Calculated properties

Calculations on a neutral $\mathrm{V_{Ge}}$ center in Mn$_{5}$B$_{2}$Ge (Fmmm) (supercell of 32 atoms) with PBEsol yield a mean outward shift of the defect site's first shell of neighbours of -0.105 Å and a largest shift of a host atom of 0.157 Å.